DFT results

Q: What does MACE-MPA-0 (machine-learned potential) give for hexagonal Os<sub>4</sub>HgPb (P-6m2)?
A: The enthalpy of formation is 1.31 eV per atom.

Q: What does DFT-r2SCAN give for GeAs2S2Te2 (I-4m2) (remark: doubtful: it includes the strain energy of another functional's geometry)?
A: The enthalpy of formation is 0.16 eV per atom.

Q: What does DFT-PBEsol give for fluorite hafnium dihydride?
A: The enthalpy of formation is -0.58 eV per atom.
In experiments on HfH2 (I4/mmm), the formation enthalpy is -133 kJ/mol (298 K).

Task: estimate the DFT-PBE result for trigonal Cu<sub>2</sub>NBr (P3m1).
Answer: enthalpy of formation 0.43 eV per atom